Calculated properties

formula; symmetry; system; method; remark; result
CsBiSTe; R3m; -; LDA; -; electron effective mass m* 0.15 m₀
HfZr₂Ni₄Ge₂Si₂; Immm; -; r2SCAN; -; computed band-gap energy 0.0 eV
CoCuAl; P3m1; neutral missing Co atom, pure-element reservoirs, 27-atom supercell; r2SCAN; -; energy of formation 1.5 eV
ScCoCuIn; F-43m; neutral Cu vacancy, 32-atom cell; PBEsol; -; D(E) averaged from about 0.4 eV below to about 0.4 eV above E_F 0.750 states/eV per atom
TaRu2; I41/amd; (001) surface, 12.0 Å film; PET-OMAD-S (machine-learned potential); -; γ_surf 2.8 J m-2
Hg₂ZnS₃; Cmc2₁; (010)-oriented surface, 10.5-Å-thick slab; WC; -; electron affinity (EA) 4.8 eV
Cu3Au-type TaIr₃; -; Au dopant on an Ir site, on 1 of 24 sublattice sites; LDA; -; D(E) averaged from about 0.4 eV below to about 0.4 eV above E_F 0.397 states/eV per atom
Hf3Co2Zn3; P31m; neutral Zn vacancy, 24-atom cell, from the pure elements; MACE-MPA-0 (machine-learned potential); -; energy of formation 1.8 eV
Au₁₂In₃Bi; Amm2; neutral In self-interstitial, pure-element reservoirs, 32-atom supercell; OFR2; doubtful: it includes the strain energy of another functional's geometry; energy of formation 0.8 eV
ZrTiB₄; P6/mmm; -; PBEsol+DMFT; -; "largest long-lived d-shell local moment in the paramagnetic state 0.034 μB; largest instantaneous d-electron local moment 1.545 μB"
SrBi2O4; C2/m; Na substituting for Bi (site 2 of 2), 1 in 8; HSE06; doubtful: the moment doesn't fit the electron count, so bands are partly filled on this k-mesh; "computed largest gap near E_F 1.756 eV; computed energy of the lowest unoccupied state relative to the highest occupied state 0.000 eV; net spin magnetization integrated over the cell 1 μB; largest on-site spin moment 0.715 μB"
A15 Mo₃Sn; Pm-3n; Ir dopant on a Sn site, on 1 of 8 sublattice sites; PBEsol; -; substitution energy -0.3 eV
Y₂IrPd₃Ga₄; P-4m2; Ag dopant on an Ir site, on 1 of 4 sublattice sites; r2SCAN+SOC; doubtful: it includes the strain energy of another functional's geometry; substitution energy 1.1 eV
MoMnIr2; P4/mmm; -; PBEsol+DMFT; -; "largest long-lived d-shell local moment in the paramagnetic state 1.157 μB; largest instantaneous d-electron local moment 2.313 μB"
Ag₂Al₂S₃Se; C2; P dopant on a S site (site 1 of 2), on 1 of 12 sublattice sites; DSH; -; "computed largest gap near E_F 1.616 eV; computed energy of the lowest unoccupied state relative to the highest occupied state 1.379 eV; net spin magnetization integrated over the cell 1 μB; largest on-site spin moment 0.283 μB"
D03 Fe₃Ge; -; Ni dopant on a Fe site (next to 4 Fe and 4 Ge), on 1 of 24 sublattice sites; PBEsol+DMFT; -; "largest long-lived d-shell local moment in the paramagnetic state 2.426 μB; largest instantaneous d-electron local moment 2.661 μB"
Cd₂OSe; I-42d; (110)-oriented surface, 5.9-Å-thick slab; HISS; -; computed band-gap energy 2.5 eV
Y₂PtZn₃; Pmm2; neutral missing Zn atom (next to 1 Pt and 2 Zn), pure-element reservoirs, 24-atom supercell; PET-OMat-S (machine-learned potential); -; energy of formation 1.4 eV
V2CoNi2Si4; P3m1; (11-20) surface, 7.5 Å film; PBEsol; -; work function 4.5 eV
Ca₂GeS₄; Fddd; -; r2SCAN; -; computed E_g (direct) 2.495 eV
ZrNiSi2; Cmcm; Cu substituting for Ni, 1 in 8; HSE06; -; D(E) averaged from about 0.4 eV below to about 0.4 eV above E_F 0.211 states/eV per atom
MnZnFe₄O₈; F-43m; Pt dopant on a Fe site, on 1 of 8 sublattice sites; MS0; -; "net spin magnetization integrated over the cell 44 μB; largest on-site spin moment 4.544 μB"
HoH₂O₂Cl; P2₁/m; -; PBEsol+U; -; largest on-site spin moment 3.946 μB
211 MAX phase vanadium aluminum carbide; -; Sb dopant on an Al site, on 1 of 8 sublattice sites; HSE06; doubtful: it includes the strain energy of another functional's geometry; substitution energy 1.0 eV